DFT results

| crystal | space group | case | theory | remark | result |
|---|---|---|---|---|---|
| BaB2SnO6 | R-3, No. 148 | - | hybrid DFT (HSE06) | - | calculated largest gap near EF 5.712 eV; calculated energy of the lowest unoccupied state relative to the highest occupied state 5.712 eV |
| Li2O | Pnma | (010) surface, 9.3 Å film | PBEsol+D3 | - | valence band maximum below the vacuum level 3.88 eV |
| LiTl2TiCl6 | P-3m1, No. 164 | (10-10)-oriented surface, 11.9 Å film | DFT-PBEsol | - | DOS within ~0.2 eV of EF 0.611 states/eV per atom; electron spin polarization in an energy window around EF 99.99 %; largest local magnetic moment (spin contribution) 0.801 μ_B |
| Mn3Pd4Zn | I4/mmm, No. 139 | - | DFT-PBEsol | - | DOS within ~0.4 eV of EF 0.382 states/eV per atom; largest local magnetic moment (spin contribution) 3.901 μ_B |
| NiAuSn2 | Pmmn | (001) surface, 9.0 Å film | hybrid DFT (HSE06) | doubtful: it includes the strain energy of another functional's geometry | surface energy 0.81 J/m2 |
| Sr2Sb | I4/mmm, No. 139 | - | N12 | - | calculated energy of the lowest unoccupied state relative to the highest occupied state 0.000 eV |
| Ti2Sn3SSe9 | P1, No. 1 | neutral Sn monovacancy (V_Sn) (site 2 of 3), 30-atom cell, from the pure elements | MS-PBEl | doubtful: it includes the strain energy of another functional's geometry | defect formation energy 2.81 eV |
| Cs2Al2P2S | C2/m, No. 12 | - | DFT (LDA) | doubtful: it includes the strain energy of another functional's geometry | E_f -0.87 eV per atom |
| Ge3As2P | C2/m, No. 12 | nanosheet, 1 layer | r2SCAN+D3(BJ) | - | calculated lowest direct band-gap energy E_dir 1.967 eV |
| CrPt5P | P4/mmm, No. 123 | Co substitutional on Cr (Co_Cr), 1 in 4 | OFR2 | doubtful: it includes the strain energy of another functional's geometry | ΔE_sub 0.78 eV |
| Sc3Ru2In3 | P31m, No. 157 | neutral Ru on the Sc site (Ru_Sc), 24-atom cell, from the pure elements | hybrid DFT (HSE06) | doubtful: it includes the strain energy of another functional's geometry | defect formation energy 2.05 eV |
| InBi2Te4 | R-3m, No. 166 | - | SCAN+rVV10 | - | DOS within ~0.2 eV of EF 0.474 states/eV per atom |
| Ta3Nb4Rh | P4/mmm, No. 123 | (110)-oriented surface, 6.9 Å film | DFT-PBEsol | - | DOS within ~0.2 eV of EF 1.297 states/eV per atom |
| V2OF4 | P-1, No. 2 | - | WC | - | largest local magnetic moment (spin contribution) 1.940 μ_B |
| Cd2Zn3S5 | Cm | - | hybrid DFT (HSE06) | - | calculated largest gap near EF 2.639 eV; calculated energy of the lowest unoccupied state relative to the highest occupied state 2.639 eV |
| Ag2ZnSnS4 (silver zinc tin sulfide) | I-42m, No. 121 | Lu substitutional on Ag (Lu_Ag), 1 in 8 | DFT (r2SCAN) | - | a-axis length 5.592 angstrom; cell parameter along the c axis 12.06 angstrom; doped-site bond distance d_avg, averaged over the 4 nearest neighbours 2.557 angstrom; ΔV_atom/V_atom 2.812 % |
| BiSF | P3m1 | sheet, 3 layers | rev-vdW-DF2 | - | cleavage energy 0.48 J/m2 |
| Au3Sb2 | - | (0001) film, about 8 Å thick, with Cu for the outermost Au | DFT-PBEsol | - | vacuum work function 4.01 eV |
| Pt8Al21 | I4_1/a, No. 88 | Ni substitutional on Pt (Ni_Pt) (10-fold site), 1 in 16 | DFT-PBEsol | - | DOS within ~0.4 eV of EF 0.216 states/eV per atom |
| Pd2AuZn | P4/mmm, No. 123 | - | DFT (r2SCAN) | - | a-axis length 4.106 angstrom; cell parameter along the c axis 3.615 angstrom; density ρ 12.94 g cm⁻³; average nearest-neighbor distance ⟨dNN⟩ 2.735 angstrom; mean Pd–neighbor distance (12 nearest neighbors) 2.792 angstrom |
| Ga5P2Sb3 | Imm2 | (010) surface, 10.3 Å film | DFT-PBEsol | - | surface energy 0.56 J/m2 |
| Cd4HgSeTe4 | I-4, No. 82 | - | PBEsol+D3 | - | E_f -0.27 eV per atom |
| Hg2Zn8S2Te3Se5 | C2, No. 5 | - | DFT (r2SCAN) | - | E_f -0.64 eV per atom |
| 2H-niobium diselenide | P6_3/mmc, No. 194 | N substitutional on Se (N_Se), 1 in 16 | rVV10 | - | ΔE_sub 0.74 eV |